formula	space group	theory	directionally averaged hole effective mass (harmonic mean) [m0]
Na₂BiH	I4mm	r2SCAN meta-GGA	0.275